Calculated properties

amorphous indium gallium zinc oxide with an atomic ratio of In:Ga:Zn = 4:2:3, O atom (bonded to 2 In, 2 Ga and 1 Zn at 1.83 to 2.57 Å), no defects, quench #5 / LAK on r2SCAN geometries (remark: such values missed their lab check; a learned potential made the glass) / quadrupole coupling C_Q of ¹⁷O: -2.42 MHz